Computed values

crystal  symmetry  case  method  remark  net magnetic moment μ [μB/atom]
Cr1 N2 W1  P6̄m2, hexagonal  biaxially strained by -1.5% in the (0001) plane, cell otherwise fixed  revPBE  -  0.20
Al1 Se8 V4  F4̄3m, cubic  -  WC  -  0.37
Cr2 Hf1 N4 Zr1  P2/m, monoclinic  at the lattice parameters of Cr₂HfTiN₄  DFT (PBE)  -  0.50
K1 O1 Se1 Ti1  Pmm2, orthorhombic  ε_biax = +1.5% in the (100) plane  DFT (PBE)  -  0.25
Eu1 H2  Pnma, orthorhombic  ε_biax = +0.75% in the (001) plane  DFT (PBEsol)  -  2.33
normal spinel CoGa₂O₄  -  -  DFT-LDA  not the ground state  0.43
Al2 La1 O6 Ti1  R32, rhombohedral  at the lattice parameters of LaYAl₂O₆  DFT (PBE)  -  0.10
Fe6 Ga6 Hf1  Immm, orthorhombic  -  WC  -  0.79